Calculations on Sr<sub>2</sub>TiMnO<sub>6</sub> (space group P4/mmm, no. 123) with DFT-PBEsol (remark: not the ground state) yield a formation energy per atom of -2.82 eV atom⁻¹.
Calculations on Re3Si (space group Pm-3n) with MACE-MPA-0 (machine-learned potential) yield a min. optical phonon freq. at Γ (imag. as negative) of -72.07 cm^-1.
With DFT-PBEsol, we obtain for Ta<sub>3</sub>Ir<sub>2</sub>Co<sub>6</sub>Al (space group Cm, no. 8) (under an applied pressure of 6 GPa) a density of states within about 0.4 eV of the Fermi energy of 1.087 states/eV per atom.
With r2SCAN+rVV10, we obtain for PbSnO<sub>2</sub> (space group P4mm, no. 99) ((001)-plane biaxial strain: +1.2%) a theoretical minimum direct band gap of 1.989 eV.
With DFT-PBE, we obtain for GaAl2NP2 (space group P3m1) a formation energy per atom of -0.46 eV atom⁻¹.
With DFT-r2SCAN, we obtain for CoVSi<sub>2</sub> (space group P4/mmm, no. 123) a theoretical electronic band gap of 0.00 eV.
Calculations on ZrIr<sub>4</sub>Hg (space group F-43m, no. 216) (keeping the ZrIr<sub>4</sub>In lattice) with DFT (LDA) yield a density of states within about 0.2 eV of the Fermi energy of 0.889 states/eV per atom.
Calculations on PtNiSTe (space group R3m, no. 160) with r2SCAN+rVV10 yield a theoretical electronic band gap of 0.00 eV.
With WC, we obtain for TaNbO<sub>5</sub> (space group I4mm, no. 107) (under an applied pressure of 4 GPa) a CBM effective mass of 0.37 m_0.
With DFT-r2SCAN, we obtain for RhCu (space group Pm-3m) (at 12 GPa) a density of states within about 0.2 eV of the Fermi energy of 1.925 states/eV per atom and a ⟨v<sub>F</sub>⟩ of 2.789 10⁵ m/s.
With DFT (LDA), we obtain for TlSbPF (space group R3m, no. 160) (ε_[1-100] = -1.5%, uniaxial) (remark: doubtful: it relaxed to a cell whose proportions differ from the given one's by over 8%) an average volume per atom of 21.5 Å^3/atom.
Calculations on ordered Ca<sub>0.5</sub>Ba<sub>0.5</sub>SnO<sub>3</sub> (space group P4/mmm, no. 123) (keeping the CaBaTi<sub>2</sub>O<sub>6</sub> lattice) with DFT-r2SCAN yield a CBM effective mass of 0.27 m_0.
With SevenNet-l3i5 (machine-learned potential), we obtain for ordered AlAs<sub>0.5</sub>Sb<sub>0.5</sub> (space group P-4m2, no. 115) ((001)-plane biaxial strain: +2%) a strain energy E<sub>s</sub> of 4.722 meV atom⁻¹ and an average in-plane stress (σ<sub>xx</sub> + σ<sub>yy</sub>)/2 (tensile > 0) of 1.363 GPa.
Calculations on Zr<sub>2</sub>TiSiO<sub>8</sub> (space group I-4m2, no. 119) with DFT-r2SCAN yield a CBM effective mass of 1.64 m_0.
Calculations on GaSe (space group P6<sub>3</sub>/mmc, no. 194) (wurtzite starting geometry) with r2SCAN+D3(BJ) yield a density of states within about 0.2 eV of the Fermi energy of 0.285 states/eV per atom, a ⟨v<sub>F</sub>⟩ of 6.449 10⁵ m/s and a ΔE relative to P-6m2 of 336.6 meV atom⁻¹.
Calculations on zinc-blende Si<sub>0.5</sub>Ge<sub>0.5</sub> (space group F-43m, no. 216) (under an applied pressure of 2 GPa) with GFN1-xTB (tight binding) yield a relative enthalpy (H − H<sub>wurtzite</sub>) of -13.21 meV atom⁻¹.
With DFT-PBEsol, we obtain for Cd<sub>2</sub>MgSe<sub>3</sub> (space group P3m1, no. 156) (ε_[1-100] = +3%, uniaxial) an average lateral strain of -1.067 %.
Calculations on L12 Au3Ni (space group Pm-3m) (at 6 GPa) with DFT-PBE yield a ⟨v<sub>F</sub>⟩ of 4.751 10⁵ m/s.
Calculations on Fe<sub>5</sub>NiTe<sub>6</sub> (space group P-3m1, no. 164) with DFT-PBE yield a ρ of 8.192 g/cm3, a ⟨d<sub>NN</sub>⟩ of 2.609 Å, a lattice parameter a of 4.098 Å, a lattice constant c of 15.38 Å and an average distance from the Fe site to its 8 nearest neighbors of 2.653 Å.
With DFT-PBEsol, we obtain for ordered Ge<sub>0.2</sub>Si<sub>0.8</sub> (space group R3m, no. 160) (uniaxial [11-20] strain of +3%, laterally clamped) a theoretical minimum direct band gap of 0.884 eV.
Calculations on MoB2 (space group P63/mmc) (+3% biaxial strain in the (11-20) plane) with DFT-PBEsol yield a lattice parameter a of 2.959 Å, a lattice constant c of 7.927 Å, a ρ of 6.644 g/cm3, a ⟨d<sub>NN</sub>⟩ of 1.969 Å, a smallest first-neighbour distance of molybdenum of 2.303 Å and a d<sub>max</sub> from Mo to its first coordination shell of 2.378 Å. Experiment gives unstrained MoB2 (phase not stated) a density of 7.78 g/cm³ (X-ray density from lattice constants).
Calculations on half-Heusler MgAuSn (space group F-43m) with PET-OMat-S (machine-learned potential) yield a polycrystalline shear modulus in the Voigt-Reuss-Hill approximation of 10.05 GPa, a VRH-averaged elastic modulus E of 28.63 GPa, an elastic stiffness c11 of 72.55 GPa, an elastic stiffness c12 of 57.43 GPa, an elastic stiffness c44 of 12.17 GPa and a ν<sub>VRH</sub> of 0.424.
With DFT-HSE06, we obtain for AlIn3As4 (space group P-43m) a theoretical minimum direct band gap of 0.827 eV.
Calculations on NbSiCSn (space group P3m1) with PET-MAD-S 1.6 (machine-learned potential) yield a formation energy per atom of 0.66 eV atom⁻¹.